With r2SCAN+rVV10, we obtain for a free-standing (010) slab of antipolar orthorhombic (Pbca) HfO2 with 6 cation layers (Miller indices refer to a 10.0 × 5.2 × 5.0 Å cell, 2 O per 50 Å² cell on each surface replaced by 2 F each) (remark: not checked against measurements) a mean bond length of F bound to 2 cations (at the surface) of 2.13 Å, a mean Bader charge of F bound to 2 cations (at the surface) of -0.74 e, a mean bond length of O bound to 2 cations (at the surface) of 1.95 Å, a mean Bader charge of O bound to 2 cations (at the surface) of -1.22 e, a mean bond length of O bound to 3 cations (at the surface) of 2.10 Å and a mean Bader charge of O bound to 3 cations (at the surface) of -1.33 e.